Computed values

Crystal  Symmetry  Case  Method  Electron affinity (EA) [eV]
RuCs$_{4}$O$_{4}$(010) surface  C2/m, No. 12  thickness t = 13.2 Å  r2SCAN meta-GGA  2.66
Ga$_{2}$AsSb(100) surface  Pmn2$_{1}$, No. 31  thickness t = 6.2 Å  HISS  4.55
PbF$_{3}$  -  (001)-cut slab, thickness ≈ 9 Å, Br substituted for the outermost F  DFT-LDA  5.74
HgCd$_{2}$MgTe$_{4}$(11$\bar{2}$0) surface  R3m, No. 160  thickness t = 4.6 Å  WC  3.26